Simulation summary

compound & space group & system & theory & mass density [g/cm^3] & volume change relative to the perfect crystal with the same number of lattice sites (uncertainty at least 0.5 percentage points) [%] \\
\hline
Rh & Fm-3m & randomly placed In atoms on Rh sites, 12.0 per 100 lattice sites & GGA-PBEsol & 12.2 & 5.2 \\